Calculated properties

[optB88-vdW//rev-vdW-DF2] the reaction HCOOH* → HCOO* + H* on Ir(211) precovered with 12.8 F per nm², 1.09 nm² cell (remark: not checked against measurements): reaction energy (each species adsorbed separately) = 0.81 eV